{"formula": "orthorhombic MgMoTeO₆ (magnesium tellurite molybdate)", "sg": "P2₁2₁2", "xc": "r2SCAN and r2SCAN+rVV10", "static dielectric constant ε0": 14}
{"formula": "orthorhombic SiAsSe", "sg": "Pnna", "xc": "r2SCAN and r2SCAN+rVV10", "static dielectric constant ε0": 9}
{"formula": "AgAlTeSe", "sg": "Cc", "xc": "r2SCAN and r2SCAN+rVV10", "static dielectric constant ε0": 9}
{"formula": "orthorhombic VPO₄ (vanadium(III) orthophosphate)", "sg": "Pnma", "xc": "r2SCAN+U and HSE06", "static dielectric constant ε0": 8}
{"formula": "monoclinic MgV₂O₄", "sg": "C2/c", "xc": "r2SCAN+U and HSE06", "static dielectric constant ε0": 13}
{"formula": "monoclinic PrAs₂ (praseodymium diarsenide)", "sg": "P2₁/c", "xc": "r2SCAN", "static dielectric constant ε0": 24}
{"formula": "MgIn2TiO6", "sg": "R3", "xc": "r2SCAN", "static dielectric constant ε0": 17}
{"formula": "orthorhombic ZnInAlO₄", "sg": "Cmcm", "xc": "r2SCAN", "static dielectric constant ε0": 12}
{"formula": "RbSmP4O12", "sg": "C2/c", "xc": "r2SCAN", "static dielectric constant ε0": 7}
{"formula": "double perovskite LiLa₂SbO₆", "xc": "r2SCAN", "static dielectric constant ε0": 21}
{"formula": "BaMg2P2", "sg": "P-3m1", "xc": "r2SCAN and r2SCAN+rVV10", "static dielectric constant ε0": 14}
{"formula": "rhombohedral TlScSe₂", "sg": "R3̄m", "xc": "r2SCAN and r2SCAN+rVV10", "static dielectric constant ε0": 26}
{"formula": "YNbPt2Sn2", "sg": "Pmn21", "xc": "r2SCAN", "static dielectric constant ε0": 22}
{"formula": "trigonal P (elemental phosphorus)", "sg": "P3̄m1", "xc": "r2SCAN and r2SCAN+rVV10", "static dielectric constant ε0": 9, "measured": "P (white, alpha-P4, I-43m): static permittivity 4.1 (293 K)"}
{"formula": "cubic ordered Cd₀.₁₂₅Zn₀.₈₇₅Se", "sg": "F4̄3m", "xc": "r2SCAN", "static dielectric constant ε0": 10}
{"formula": "half-Heusler GdPtSb", "xc": "r2SCAN and HSE06", "static dielectric constant ε0": 17}
{"formula": "filled skutterudite CeFe4P12", "sg": "Im-3", "xc": "r2SCAN", "static dielectric constant ε0": 38}
{"formula": "triclinic CaNiP₂O₇", "sg": "P1̄", "xc": "r2SCAN+U and HSE06", "static dielectric constant ε0": 8}
{"formula": "RbSbF6", "sg": "R-3", "xc": "r2SCAN", "static dielectric constant ε0": 5}
{"formula": "beta-beryllium dihydroxide", "xc": "r2SCAN", "static dielectric constant ε0": 5}
{"formula": "trigonal SrAl₂C₂", "sg": "P3̄m1", "xc": "r2SCAN", "static dielectric constant ε0": 19}
{"formula": "Li2Cu2TeO6", "sg": "C2/m", "xc": "r2SCAN and HSE06", "static dielectric constant ε0": 12}
{"formula": "BaAl2Se2S2", "sg": "Cccm", "xc": "r2SCAN and r2SCAN+rVV10", "static dielectric constant ε0": 8}
{"formula": "monoclinic AsSe₂", "sg": "C2", "xc": "r2SCAN and r2SCAN+rVV10", "static dielectric constant ε0": 14}
{"formula": "trigonal Cr₄V₂O₉", "sg": "P3̄c1", "xc": "r2SCAN+U and HSE06", "static dielectric constant ε0": 13}
{"formula": "Hf3GeO8", "sg": "P-43m", "xc": "r2SCAN", "static dielectric constant ε0": 20}
{"formula": "orthorhombic LiNd₂HO₃", "sg": "Immm", "xc": "r2SCAN", "static dielectric constant ε0": 24}
{"formula": "monoclinic Cd₅(BO₃)₃Cl", "sg": "Cm", "xc": "r2SCAN", "static dielectric constant ε0": 14}
{"formula": "Ge3TeSe2", "sg": "P3m1", "xc": "r2SCAN and r2SCAN+rVV10", "static dielectric constant ε0": 76}
{"formula": "triclinic Zn₂FeWO₆", "sg": "P1", "xc": "r2SCAN+U and HSE06", "static dielectric constant ε0": 26}
{"formula": "monoclinic Li₂ZrF₆ (dilithium hexafluorozirconate)", "sg": "C2/c", "xc": "r2SCAN", "static dielectric constant ε0": 11}
{"formula": "orthorhombic Cs₂MnTe₂", "sg": "Ibam", "xc": "r2SCAN+rVV10 and HSE06", "static dielectric constant ε0": 7}